First-principles data

compound, space group, system, method, remark, vertical emission energy if radiative (electron capture at charge +5) [eV], vertical photoionization energy (electron release from charge +4) [eV], vertical emission energy if radiative (hole capture at charge +4) [eV], vertical photoionization energy (hole release from charge +5) [eV]
orthorhombic hafnium dioxide, "Pca21, no. 29", "N_O center, oxygen site having 4 hafnium neighbours, mean distance 2.18 Å, excess of spin-up over spin-down worth 0 μB at charge +5 and 1 μB at charge +4, charge +4 relaxed to a metastable form", HSE, it has rearranged away from the named sites; one charge is never the lowest (negative U); an unsure charge correction; a lower structure may be missing; such energies were too low in their lab check, 0.90, 3.67, 2.41, 5.19